DFT results

| crystal | space group | case | theory | result |
|---|---|---|---|---|
| BeO12W6 | R-3, no. 148 | - | r2SCAN | density 9.34 g/cm³; energy above competing phases 20 meV/atom; cohesive energy 6.63 eV/atom |
| Mo3S8Te6W4 | P-6, no. 174 | - | r²SCAN+rVV10 | energy of formation -0.63 eV/atom |
| B32Lu5Re2Th3V5W | Pm, no. 6 | - | r2SCAN | energy of formation -0.71 eV/atom |
| InO9V3(10-1) | C2/m, no. 12 | - | r²SCAN+rVV10 | surface energy 0.68 J/m2 |
| RhVO4 | Cmcm | temperature: 300, grain: 50, mass of: Rh, mass: 204.0 | Boltzmann equation in r²SCAN+U, with Rh's mass set to 204 | mean lattice thermal conductivity in grains of 50 nm at 300 K by the Boltzmann equation in r2SCAN+U, with one element's mass changed 9.88 W/(m K) |
| Be2CN4Si | I-42m, no. 121 | - | DD-r²SCANH | theoretical band gap 5.17 eV |
| As2GaSc | Pmc2_1, no. 26 | - | r2SCAN | static permittivity 14.5 |
| Zn3Se2Cl2 | P-4m2 | - | G0W0 with spin-orbit coupling | theoretical band gap 3.76 eV |